Simulation summary

DFT-HSE06 gives CsFe(CO$_3$)$_2$ (R-3) a computed band gap of 3.54 eV.
DFT-r2SCAN predicts that Cr1 O6 Ru1 Sr2 (P3̄m1, trigonal) has a maximum magnetic moment on an individual atom of 2.06 μB and a magnetisation μ$_{0M}$ of 0.00 T.
r2SCAN+rVV10 predicts that Tl$_2$InBr$_3$ (Cmcm) has a crystallographic density D$_x$ of 6.54 g/cm³, a decomposition energy (negative if stable) of 11 meV/atom and a cohesion energy of 2.84 eV atom⁻¹.
a calculation of Eu²⁺'s light (r2SCAN+U ΔSCF and a learned potential's force constants) gives CaBeSiO$_4$ (P1) an emission linewidth of Eu²⁺ at T = 300 K of 320 meV.
DFT-r2SCAN gives Th$_2$Ni$_3$IrGe$_4$ (P4mm) a formation energy of -0.76 eV atom⁻¹.
DFT-r2SCAN gives SrZnSbH (P3m1) a V/N of 21.4 Å³ per atom.
DFT-HSE06 gives FeSbSe (P2$_1$/c) a computed band gap of 1.17 eV.
DFT-r2SCAN gives BaBiF6 (C2) a crystallographic density D$_x$ of 6.10 g/cm³, a decomposition energy (negative if stable) of 41 meV/atom and a cohesion energy of 4.20 eV atom⁻¹.